Calculated properties

We ran PBEsol on an adsorbed W monomer on Pt(111) stretched biaxially by 1.5% and found that its shortest distance to an Pt atom at the transition state of the lowest-barrier hop is 2.30 Å, its transition-state height above the clean surface's topmost atom, for the lowest-barrier hop is 1.50 Å, its Bader charge at the saddle point of the lowest-barrier hop is 1.04 e and its adatom spin moment magnitude (Hirshfeld) at the lowest-barrier hopping saddle point is 0.00 μ_B.